Computed values

aqueous cleavage of the Al-O bond of [Al(OH)3-OSi(OH)3]⁻ (a cluster model of a silicate of Al) by H2O2 (keeping its O-O bond), 3 added explicit waters, c(etchant) = 1 mol/L, via initial addition of the new group to the metal | ωB97M-V/C-PCM//B3LYP-D4 (remark: this method missed its lab check; in ωB97M-V/SMD it lies below a neighboring minimum, so is no barrier from that side; includes the metal's uptake of water; the metal may hold too few waters; forms with a further bridge, which can be much lower, were left out) | G_rel of the 3rd TS (Al-O bond-breaking step, T = 25 °C, zero at isolated reactants) 43.2 kJ/mol